O_{F} (site 1 of 3) in CaF5Pd (C2/c) (3.33% O) was studied in LDA (remark: doubtful: a missing or small moment may come from starting with too little spin, or none), where its M_tot per cell equals 1 μ_B and its largest local magnetic moment (spin contribution) equals 0.299 μ_B. Within PBEsol, the (001) surface of lithium superoxide (Pbca) (3.7 Å film) is found to have a surface energy per unit area of 0.3 J m-2. C3HfMoTa2 (R3m) was studied in SevenNet-l3i5 (machine-learned potential), where its volume per atom equals 13 Å³/atom. Neutral Ir_{Ni} in IrNiScY (F-43m) (32-atom cell, from the pure elements) was studied in PET-OMat-S (machine-learned potential), where its formation enthalpy equals -0.7 eV.